Simulation summary

Cd3O8Sn5 in Imm2, no. 44 by MACE-MPA-0 (machine-learned potential) (remark: doubtful: it includes the strain energy of another functional's geometry) -> enthalpy of formation -1.2 eV per atom
Cd2Zn3S4Se in R3m by SCAN (remark: doubtful: it includes the strain energy of another functional's geometry) -> enthalpy of formation -0.8 eV per atom
MnVZr in Imma, no. 74 by DFT (PBEsol) (remark: doubtful: it includes the strain energy of another functional's geometry) -> enthalpy of formation -0.2 eV per atom
NbSi8Ti2Zr in Pmm2, no. 25 by DFT-LDA -> enthalpy of formation -0.7 eV per atom
BiO6Pb2Ta in R-3, no. 148 by MACE-MPA-0 (machine-learned potential) -> enthalpy of formation -1.9 eV per atom
Nb2SiAs in P63/mmc by r2SCAN meta-GGA -> enthalpy of formation -0.5 eV per atom
ZnAu2PbSn2 in R3m by r2SCAN meta-GGA -> enthalpy of formation -0.1 eV per atom
CNi8O in P4/mmm, no. 123, FM by DFT (PBEsol) -> enthalpy of formation 0.1 eV per atom